Simulation summary

## V3Fe (Pm-3n)
SCAN results
remark: doubtful: it includes the strain energy of another functional's geometry
ΔE_f: -0.14 eV atom⁻¹

## CoRh3Sb4S4 (R3, no. 146), using the CoRh3As4S4 cell parameters
LDA results
computed smallest direct gap: 1.105 eV

## Ba4IrSe6 (R-3c, no. 167)
MACE-MPA-0 (machine-learned potential) results
ΔE_f: -1.49 eV atom⁻¹

## stannite Ag2ZnSiSe4 (I-42m, no. 121), (001) in-plane biaxial strain of -1.5%, no out-of-plane cell relaxation
HSE06 results
computed smallest direct gap: 1.598 eV
strain energy per atom: 4.239 meV atom⁻¹
mean in-plane stress σ_∥ (positive = tensile): -1.841 GPa